SiH3Br(ads) on Si-terminated MoSi2(112), tetragonal phase | detailed balance with unit sticking on r²SCAN+rVV10//rev-vdW-DF2 (remark: the same calculation in rev-vdW-DF2 missed its lab check on binding energies) | log10 of the desorption rate constant in s⁻¹ (200 °C): 11.5 | log10 of the desorption rate constant in s⁻¹ (300 °C): 12.0 | log10 of the desorption rate constant in s⁻¹ (400 °C): 12.4
H2O adsorbed on the Mo (111) facet | detailed balance with unit sticking on r²SCAN+rVV10//rev-vdW-DF2 (remark: the same calculation in rev-vdW-DF2 missed its lab check on binding energies) | log10 of the desorption rate constant in s⁻¹ (200 °C): 6.1 | log10 of the desorption rate constant in s⁻¹ (300 °C): 7.6 | log10 of the desorption rate constant in s⁻¹ (400 °C): 8.6